DFT results

According to HSE06, W4MgCaO10 (Amm2) has a density of states within about 0.4 eV of the Fermi energy of 0.240 states/eV per atom.
At the GGA-PBEsol level, AgZrSc4 (P4/mmm) shows a lowest Γ-point phonon frequency excluding acoustic modes (imaginary reported as negative) of 63.05 1/cm.
At the r²SCAN level, ordered Ta0.5Nb0.5Pd3 (P-6m2) shows a density of states within about 0.2 eV of the Fermi energy of 0.491 states/eV per atom.
According to HSE06, ordered Hf0.5Zr0.5MoSi (Pmn21) has a density of states within about 0.4 eV of the Fermi energy of 0.337 states/eV per atom.
According to LDA, GaAlCu3NiHf2 (P3m1) (5 GPa) has a theoretical E_gap of 0.0 eV.
According to GGA-PBEsol, NpN2 (Fm-3m) has a bulk modulus K of 265 GPa.
According to LAK, PdMoS4 (P21/c) (remark: doubtful: it includes the strain energy of another functional's geometry) has a formation energy of -0.3 eV/atom.
At the MS-B86bl level, GaMnCu2 (Fm-3m) (parallel spin alignment) (remark: doubtful) shows a net magnetization of 1.0 μB/atom.